First-principles data

TaCu<sub>2</sub> (#63) was studied in DFT (r2SCAN), where its density of states within about 0.2 eV of the Fermi level equals 0.642 states/eV per atom. Within HSE12, Ti<sub>4</sub>Mo<sub>3</sub> (#8) (+1% biaxial strain in the (010) plane) is found to have a density of states within about 0.2 eV of the Fermi level of 0.684 states/eV per atom. SrIrNi (#74) (+1.6% uniaxial strain along [100], other dimensions held) was studied in DFT-PBEsol, where its density of states within about 0.2 eV of the Fermi level equals 0.758 states/eV per atom, its energy relative to the unstrained cell equals 3.340 meV/atom and its uniaxial stress, positive in tension equals 3.465 GPa. Within DFT (r2SCAN), Au<sub>5</sub>Co (#65) is found to have a density of states within about 0.2 eV of the Fermi level of 0.318 states/eV per atom, a spin polarisation near the Fermi level of -15.99 % and a largest spin moment on one atom of 1.988 μB. Within PBEsol+SOC, Fe<sub>7</sub>Co (#139) is found to have a density of states within about 0.2 eV of the Fermi level of 0.793 states/eV per atom, a largest spin moment on one atom of 2.460 μB and a largest orbital moment on one atom, in size of 0.077 μB. Rb2Sc2Bi2S (I4/mmm) was studied in LAK, where its density of states within about 0.2 eV of the Fermi level equals 0.184 states/eV per atom. Within BEEF-vdW, Sr4PdCuZn2 (P-6m2) (on the lattice of Ba4PdCuZn2) is found to have a density of states within about 0.2 eV of the Fermi level of 0.749 states/eV per atom. Within r²SCAN+SOC, HfV<sub>2</sub>N (#129) is found to have a density of states within about 0.2 eV of the Fermi level of 0.823 states/eV per atom.